Simulation summary

Calculations on HfZrB4 in Immm (cell parameters taken from HfTaB4) with LDA yield a density of states within about 0.2 eV of the Fermi level of 0.101 states/eV per atom.

With r2SCAN+rVV10, we obtain for Zr3SSeTe4 in P3m1 (+2% biaxial strain in the (0001) plane) a density of states within about 0.2 eV of the Fermi level of 0.118 states/eV per atom, an energy relative to the unstrained cell of 6.574 meV/atom and a mean in-plane stress, positive in tension of 1.938 GPa.

With PBEsol, we obtain for Fe6SnGe in P4/mmm (cell parameters taken from Fe6GaGe) a density of states within about 0.2 eV of the Fermi level of 0.811 states/eV per atom, a spin polarisation near the Fermi level of -66.54 % and a largest spin moment on one atom of 2.152 μB.

Calculations on Mn2SiSe4 in Cmmm with r2SCAN+rVV10 yield a density of states within about 0.2 eV of the Fermi level of 0.074 states/eV per atom and a largest spin moment on one atom of 4.350 μB.

With LDA, we obtain for W2VS3Se3 in Cm a density of states within about 0.2 eV of the Fermi level of 0.393 states/eV per atom.

With WC, we obtain for RbNaZnF6 in P312 (remark: doubtful: a missing or small moment may come from starting with too little spin, or none) a density of states within about 0.2 eV of the Fermi level of 1.482 states/eV per atom.

With LDA, we obtain for AlB3P2Sb2 in Cmm2 a density of states within about 0.2 eV of the Fermi level of 0.030 states/eV per atom, a shear modulus (Hill average) of 76.52 GPa, a Young's modulus (Hill average) of 185.8 GPa, a Poisson's ratio (Hill average) of 0.214, a Vickers hardness (empirical estimate) of 11.55 GPa and a longitudinal speed of sound in a polycrystal of 6.752 km/s.

With mBEEF, we obtain for Ca2Pt3Ag in R-3m (cell parameters taken from Ca2Pt3Cu) a density of states within about 0.2 eV of the Fermi level of 0.533 states/eV per atom.

With TM, we obtain for PtPd in P-6m2 a density of states within about 0.2 eV of the Fermi level of 1.961 states/eV per atom and a mean Fermi velocity of 2.910 10⁵ m/s.

Calculations on Au2PdZn in P4/mmm with LAK yield a density of states within about 0.2 eV of the Fermi level of 0.292 states/eV per atom.

With rMS-RPBEl, we obtain for HfNbC2 in P-6m2 a density of states within about 0.2 eV of the Fermi level of 0.266 states/eV per atom and a mean Fermi velocity of 6.204 10⁵ m/s.

Calculations on Zr2Ag2GaAl in P-6m2 with LAK yield a density of states within about 0.2 eV of the Fermi level of 0.773 states/eV per atom.